DFT results

Compound	Space group	Method	net magnetization [μ_B/atom]
tetragonal RbMnAs	P4/nmm, #129	PBEsol+SOC	0.00